Simulation summary

Q: What does LAK on r2SCAN geometries give for an O atom (bonded to 1 In, 1 Ga and 2 Zn; 2.91 Å from the defect) at an O vacancy holding one H (charge -1; as H on metal; the missing O was bonded to 1 In and 3 Zn; nearest metals In at 1.4 Å, Zn at 2.2 Å, Zn at 2.4 Å, Zn at 3.0 Å and In at 3.2 Å) in amorphous InGaZnO4 (remark: such values missed their lab check; a learned potential made the glass; metals trap two of the electrons, and in HSE06 such forms are almost never as stable as charge +1; includes a lasting rearrangement of the glass)?
A: The ¹⁷O QCC (C_Q) is 2.91 MHz.

Task: estimate the HSE06 on r2SCAN geometries result for an O atom (bonded to 4 Zn at 1.94 to 1.97 Å) in amorphous In-Zn mixed oxide with a molar In-to-Zn ratio of 1:1 (defect-free quenched configuration #1) (remark: such values missed their lab check; a learned potential made the glass).
Answer: ¹⁷O QCC (C_Q) 2.00 MHz

Task: estimate the LAK on r2SCAN geometries result for an O atom (bonded to 2 In, 1 Ga and 1 Zn; 3.26 Å from the defect) at an O vacancy holding one H (charge +1; as H on metal; the missing O was bonded to 3 In and 1 Ga; nearest metals Ga at 2.1 Å, In at 2.2 Å, In at 2.3 Å, In at 2.6 Å and Zn at 3.6 Å) in amorphous 3:2:1 indium-gallium-zinc oxide (remark: such values missed their lab check; a learned potential made the glass).
Answer: ¹⁷O QCC (C_Q) -3.46 MHz

Task: estimate the HSE06 on r2SCAN geometries result for an O atom (bonded to 4 Zn; 2.82 Å from the defect) at an O vacancy holding one H (charge -1; as H on metal; the missing O was bonded to 4 Zn; nearest metals Zn at 1.1 Å, Zn at 1.6 Å, Zn at 2.2 Å, Zn at 3.2 Å and Zn at 3.3 Å) in amorphous 1:1:4 indium-gallium-zinc oxide (remark: such values missed their lab check; a learned potential made the glass; metals trap two of the electrons, and in HSE06 such forms are almost never as stable as charge +1; includes a lasting rearrangement of the glass; the sign means little, as η is near 1).
Answer: ¹⁷O QCC (C_Q) 0.89 MHz

Task: estimate the r2SCAN result for an O atom (bonded to 2 In and 1 Ga; 2.77 Å from the defect) at an O vacancy holding one H (charge +1; as H on metal; the missing O was bonded to 1 In and 2 Ga; nearest metals Ga at 1.7 Å, In at 2.2 Å, Ga at 2.4 Å, Ga at 2.7 Å and Ga at 3.5 Å) in amorphous In-Ga oxide (In:Ga = 3:1) (remark: such values missed their lab check; a learned potential made the glass).
Answer: ¹⁷O QCC (C_Q) 5.30 MHz and electric-field-gradient (EFG) asymmetry η 0.63

Task: estimate the r2SCAN result for an O atom (bonded to 1 In and 2 Ga at 1.83 to 2.13 Å) in amorphous 1:3:6 indium-gallium-zinc oxide (defect-free quenched configuration #2) (remark: such values missed their lab check; a learned potential made the glass).
Answer: ¹⁷O QCC (C_Q) 4.58 MHz and electric-field-gradient (EFG) asymmetry η 0.78

Task: estimate the HSE06 on r2SCAN geometries result for an O atom (bonded to 3 In and 1 Zn; 3.65 Å from the defect) at interstitial H (charge -1; as a hydroxyl; nearest metals Ga at 2.7 Å, Zn at 2.7 Å, In at 2.9 Å, In at 2.9 Å and In at 3.1 Å) in amorphous 2:2:1 indium-gallium-zinc oxide (remark: such values missed their lab check; a learned potential made the glass; metals trap two of the electrons, and in HSE06 such forms are almost never as stable as charge +1).
Answer: ¹⁷O QCC (C_Q) 1.32 MHz

Q: What does LAK on r2SCAN geometries give for an O atom (bonded to 2 In, 1 Ga and 1 Zn; to 3 In and 1 Ga without the defect; 3.30 Å from the defect) at an O vacancy holding one H (charge -1; as H on metal; the missing O was bonded to 1 In, 1 Ga and 2 Zn; nearest metals Ga at 1.5 Å, In at 1.9 Å, Zn at 2.2 Å, In at 3.0 Å and In at 3.6 Å) in amorphous 2:1:2 indium-gallium-zinc oxide (remark: such values missed their lab check; a learned potential made the glass; metals trap two of the electrons, and in HSE06 such forms are almost never as stable as charge +1)?
A: The ¹⁷O QCC (C_Q) is 3.65 MHz.